When the aqueous cleavage of the Si-N bond of Si(NH2)2(OH)-NHSiH3 (a cluster model of silicon nitride) by H3PO4 (1 further explicit water, etchant at 1 mol/L, associative path) is calculated with ωB97M-V/SMD//B3LYP-D4 (remark: this method missed its lab check; no saddle was found, so a constrained structure stands in for it), the relative electronic energy of TS4 (Si–N bond breaking, separated reactants set to zero) is -100.9 kJ mol⁻¹.
When aqueous-phase scission of the silicon–nitrogen bond in SiF3-NHCH3 (a molecular model for SiCN) by H3PO4 (3 further explicit waters, etchant at 1 mol/L, associative path) is calculated with ωB97M-V/SMD//B3LYP-D4 (remark: this method missed its lab check), the ΔE_elec(separated reactants → TS4, H transfer) is -136.1 kJ mol⁻¹, the IM4 adduct electronic energy relative to the sum of the isolated reactant energies is -136.6 kJ mol⁻¹, the E_el(TS5, Si–N cleavage) − E_el(separated reactants) is -63.1 kJ mol⁻¹ and the ΔE_elec of the product complex vs. separated reactants is -171.2 kJ mol⁻¹.